DFT results

We ran harmonic transition-state theory on r2SCAN+rVV10//rev-vdW-DF2 on the reaction Mo(PhEt)2* → Mo(cyclo[C(CHCH3)CHCHCHCHCH])(PhEt)* + H* on Mo(110) precovered with 9.1 O per nm² (1.75 nm² cell, PhEt: ethylbenzene) (remark: the same calculation in rev-vdW-DF2 missed its lab check on clean surfaces' barriers; any barrier to entering the layer is left out) and found that its log10 of the reaction probability per collision from the gas (300 °C, if the layer doesn't block it) is 0.0.